Simulation summary

In3Al2PSb4 (Cm) was studied in DD-RSH-CAM, where its calculated band gap E_g equals 0.78 eV. Within HSE12s, VMoB3 (Cmcm) is found to have a calculated band gap E_g of 0.00 eV.